First-principles data

r²SCAN run on an extra C atom in amorphous Ta50Si20N30, in one cell, at the most stable site, with nearby atoms Ta 2.06, Ta 2.09, Ta 2.23, Ta 2.31, Ta 2.36, Ta 2.44 Å away, without zero-point energy (remark: not checked against measurements; a most stable site has a host atom moved to another place, and a lower one may have been missed; a learned potential made the glass) finished: solution energy at the most stable site (per atom, from diamond) = -0.38 eV
transition-state theory on HSE06//r²SCAN+rVV10 with r²SCAN+rVV10's prefactor run on single Sb adatom on uncoated GaAs(110) (remark: the same calculation in r2SCAN+rVV10 missed its lab check on barriers) finished: rate per path of hopping in the easiest direction (25 °C) = 470000 s⁻¹, rate per path of hopping in the easiest direction (100 °C) = 1e+07 s⁻¹, rate per path of hopping in the easiest direction (250 °C) = 3.3e+08 s⁻¹, rate per path of hopping in the easiest direction (400 °C) = 2.3e+09 s⁻¹
HSE06 on r²SCAN+rVV10 geometries run on Al- and H-doped o-HfO2 (Pca2₁), Al on 3.12% of cation sites and H on 1.56% of anion sites, stress-free, single Hf31AlO63H special quasirandom structure, collective polarization reversal through the nonpolar tetragonal intermediate (remark: not checked against measurements; the tetragonal structure is distorted) finished: switching barrier = 69.8 meV per formula unit
DD-PBE0 on HSE06 geometries run on monoclinic ZrO2, Si_{Zr}-Nb_{Zr} associate, charge -1, spin 1, about C1 symmetry, nucleus: O with 3 Zr at 2.15 to 2.22 Å and 1 Nb at 2.30 Å, 2.3 Å from the atom with the most spin finished: isotropic ¹⁷O hyperfine coupling a = 1.79 MHz, axial ¹⁷O hyperfine coupling b (A∥ = a + 2b) = 0.99 MHz, quadrupole coupling eQVzz/h of ¹⁷O = -1.33 MHz, net spin on the atom (in its Voronoi cell) = 0.042 electrons